formula; system; theory; remark; binding energy (positive if they attract) (Fermi level at the host's own trapped hole's level) [eV]
monoclinic hafnium oxide; La–Li complex (La(Hf)–Li(i)); HSE06; the host may rearrange around La_Hf(+2); -0.04